{"compound": "Sc2InS", "space_group": "R-3m", "system": "(11-20)-oriented surface, 5.3 Å thick film", "method": "HISS", "calculated band gap [eV]": 0.0}
{"compound": "VPt14Zn", "space_group": "P4/mmm", "system": "neutral Pt vacancy (site 1 of 5), 32-atom cell", "method": "PBEsol", "density of states within about 0.4 eV of the Fermi level [states/eV per atom]": 1.054}